DFT results

[HSE] SnPtI6 (space group P42/mcm, no. 132): theoretical bandgap energy = 0.00 eV
[HSEsol] PdCs2Br2Cl3 (space group P4/mmm, no. 123): theoretical bandgap energy = 1.64 eV
[HSE] CsCuTe4 (space group P21/c): theoretical bandgap energy = 1.00 eV
[HSE] WZrNa2N4 (space group I-4, no. 82): theoretical bandgap energy = 3.68 eV